Simulation summary

## 4H-silicon carbide, initial space group P63mc, form 1
PBEsol results
structural energy difference relative to the R3m form: -0.35 meV per atom